Compound  Case  Theory  Remark  Result
GaP  V_P–N_P, charge state -1  r2SCAN  -  Bader charge of one P atom 3.1 Å from the defect center -0.80 e; average partial charge from Bader analysis of 2 phosphorus atoms 3.3 Å away from the defect center -0.81 e; Bader charge of one Ga atom 3.8 Å from the defect center 0.98 e; Bader charge of one Ga atom 3.9 Å from the defect center 0.55 e; Bader charge of one Ga atom 4.1 Å from the defect center 0.78 e; Bader charge of one P atom 4.2 Å from the defect center -0.82 e
hydroxylated (0001) surface of wurtzite ZnO with 5.6 bridging OH groups per nm²  P atom (bonded to 3 H, and to Zn of the surface) of intact adsorbed PH3, adsorption density 0.92 nm⁻²  r²SCAN on r²SCAN+rVV10 geometries  the slab has an unscreened polarization field; a bond of the surface opens  Bader charge on P in the ground state 1.55 e; Bader atomic charge q(P) in the core-hole final state, hole charge counted 0.38 e; screening electrons gained by the adsorbate with the core hole (Bader count, which overstates charge transfer) 0.32